Calculated properties

With DFT-r2SCAN, we obtain for a vacancy on the P sublattice at the P core of the perfect 60° dislocation in InP (F-43m, cubic) (Burgers vector 1/2⟨110⟩, line along ⟨110⟩, glide plane (111), core structure: glide set, with a 5/7 ring and a single period, one defect per 16.7 Å of line) (remark: not checked against measurements) a transition level above the bulk valence band (+1/-1, in the bulk) of 0.76 eV.

Calculations on Mn_Al at the Al core of the 30° Shockley partial dislocation in AlAs (F-43m, cubic) (Burgers vector 1/6⟨112⟩, line along ⟨110⟩, glide plane (111), core structure: glide set, with its core atoms paired along the line, one defect per 16.1 Å of line) with HSE06 on r2SCAN geometries (remark: not checked against measurements; includes the potential of a charged line, which depends on the cell) yield a transition level above the bulk valence band (+1/-1, at the core) of 1.32 eV.

With HSE06 on r2SCAN geometries, we obtain for substitutional O on the Sb site at the Al-core 90° Shockley partial in AlSb (F-43m, cubic) (Burgers vector 1/6⟨112⟩, line along ⟨110⟩, glide plane (111), core structure: glide set, with the double-period reconstruction, one defect per 17.5 Å of line) (remark: not checked against measurements; includes the potential of a charged line, which depends on the cell) a transition level above the bulk valence band (+1/-1, at the core) of 0.93 eV.

Calculations on Cl on S's site at the Zn core of the 30° Shockley partial in ZnS (F-43m) (Burgers vector 1/6⟨112⟩, line along ⟨110⟩, glide plane (111), core structure: glide set, unreconstructed, one defect per 15.2 Å of line) with DFT-r2SCAN (remark: not checked against measurements; includes the potential of a charged line, which depends on the cell) yield a transition level above the bulk valence band (+1/-1, at the core) of 1.46 eV.

With DFT-r2SCAN, we obtain for Ni on Ga's site at the As core of the perfect 60° dislocation in GaAs (F-43m, cubic) (Burgers vector 1/2⟨110⟩, line along ⟨110⟩, glide plane (111), core structure: glide set, with a 5/7 ring and a single period, one defect per 16.0 Å of line) (remark: not checked against measurements; includes the potential of a charged line, which depends on the cell; an electronic state is unsure) a transition level above the bulk valence band (+1/-1, at the core) of 0.53 eV.

With DFT-r2SCAN, we obtain for Ru on an interstitial site at the Shockley partial with a 30° angle between Burgers vector and dislocation line in Si (Fd-3m, cubic) (Burgers vector 1/6⟨112⟩, line along ⟨110⟩, glide plane (111), core structure: glide set, with its core atoms paired along the line, one defect per 15.4 Å of line) (remark: not checked against measurements) a transition level above the bulk valence band (0/-1, at the core) of 0.61 eV and a transition level above the bulk valence band (0/-1, in the bulk) of 0.77 eV.

Calculations on F substituting for C at the Si-core vacancy-type Frank partial dislocation in SiC (P63mc, hexagonal) (polytype 4H, Burgers vector b = 1/4[0001], line sense ⟨11-20⟩, fault lying in (0001), best core structure located, defects 12.3 Å apart along the core) with DFT-r2SCAN (remark: not checked against measurements) yield a transition level above the bulk valence band (+1/0, at the core) of 1.17 eV, a transition level above the bulk valence band (+3/+1, in the bulk) of 0.74 eV, a transition level above the bulk valence band (+1/0, in the bulk) of 2.42 eV and a transition level above the bulk valence band (0/-1, in the bulk) of 2.59 eV.

With DFT-r2SCAN, we obtain for the Al vacancy at the perfect basal screw dislocation in AlN (P63mc) (Burgers vector 1/3⟨11-20⟩, line along ⟨11-20⟩, core structure: shuffle set, in the middle of a six-membered ring, one defect per 12.4 Å of line) (remark: not checked against measurements) a transition level above the bulk valence band (-1/-2, in the bulk) of 1.91 eV and a transition level above the bulk valence band (-2/-3, in the bulk) of 2.32 eV.

Calculations on Be on Ga's site at the Ga core of the 30° Shockley partial in GaSb (F-43m) (Burgers vector 1/6⟨112⟩, line along ⟨110⟩, glide plane (111), core structure: glide set, with its core atoms paired along the line, one defect per 17.3 Å of line) with HSE06 on r2SCAN geometries (remark: not checked against measurements; includes the potential of a charged line, which depends on the cell; an electronic state is unsure) yield a transition level above the bulk valence band (+1/-1, at the core) of 0.28 eV.

With DFT-r2SCAN, we obtain for substitutional Fe on the B site at the As-core 30° Shockley partial in BAs (F-43m, cubic) (Burgers vector 1/6⟨112⟩, line along ⟨110⟩, glide plane (111), core structure: glide set, with its core atoms paired along the line, one defect per 13.5 Å of line) (remark: not checked against measurements) a transition level above the bulk valence band (+1/0, in the bulk) of 0.34 eV, a transition level above the bulk valence band (0/-1, in the bulk) of 0.47 eV and a transition level above the bulk valence band (-1/-2, in the bulk) of 1.37 eV.

With DFT-r2SCAN, we obtain for substitutional Sn on the Cd site at the Te-core 30° Shockley partial in CdTe (F-43m, cubic) (Burgers vector 1/6⟨112⟩, line direction ⟨110⟩, glide plane (111), lowest-energy core found, one defect per 18.5 Å of line) (remark: not checked against measurements; includes the potential of a charged line, which depends on the cell) a transition level above the bulk valence band (+2/+1, at the core) of 0.75 eV and a transition level above the bulk valence band (+1/0, at the core) of 0.90 eV.

With DFT-r2SCAN, we obtain for magnesium interstitial at an a-type edge dislocation threading along [0001] in GaN (P63mc, hexagonal) (Burgers vector 1/3⟨11-20⟩, line along [0001], glide plane (1-100), core structure: 8 ring, one defect per 10.4 Å of line) (remark: not checked against measurements) a transition level above the bulk valence band (+2/+1, at the core) of 1.00 eV and a transition level above the bulk valence band (+1/0, at the core) of 1.08 eV.